First-principles data

CsCl-type MgNd was studied in r2SCAN, where its heat of formation equals -0.12 eV per atom.